SevenNet-0 (machine-learned potential) run on MgZnAl₄O₈ (F-43m, #216) finished: transverse speed of sound in a polycrystal = 4.734 km/s, elastic Debye temperature = 736.0 K
GGA-PBE run on Ge2Si2C (Cm), Bi substituting for Ge (next to 4 Ge), 1 in 12 finished: density of states within about 0.4 eV of the Fermi level = 0.228 states/eV per atom